First-principles data

Compound, Symmetry, Functional, ΔE_f [eV per atom]
monoclinic AuCuSnTe3, "P21/m, #11", PET-OMAD-S (machine-learned potential), -0.1